α-germanium(II) selenide (Pnma, orthorhombic), O dopant on a Se site | r2SCAN+rVV10 | distance from the O atom to its nearest neighbour, Ge (charge 0): 1.98 Å | displacement of the O atom from the lattice site (charge 0): 0.62 Å | distance from the O atom to its nearest neighbour, Ge (charge -2): 1.82 Å | displacement of the O atom from the lattice site (charge -2): 0.91 Å
cristobalite-like GeSe2 (I-42d), interstitial O | DD-RSH-CAM | distance from the O atom to its nearest neighbour, Ge (charge +2): 1.77 Å | distance from the O atom to its nearest neighbour, Ge (charge -2): 1.79 Å